DFT results

Formula & Case & Method & Remark & Core-level Mg 2p3/2 binding energy (from the vacuum level of the adsorbate-free surface, calibrated to one measured line) [eV] \\
\hline
bare MgO (100) substrate & surface Mg atom (bonded to 5 O, and to Cl of the adsorbate; 0.1 Å above the adsorbate-free surface's top heavy atom; one of 4 alike) beside intact adsorbed SiCl4, surface coverage 0.71 nm⁻² & PBEsol ΔSCF on r2SCAN+rVV10 geometries & its lab check passed, but had no case like this; its calibration, in a metal, may not carry over; a bond of the surface opens & 53.85 \\